First-principles data

Task: estimate the DFT-LDA result for LuTiB4 (space group Immm) (remark: doubtful: it includes the strain energy of another functional's geometry).
Answer: mixing energy relative to LuB2 and TiB2 in the P6/mmm structure 64.48 meV/atom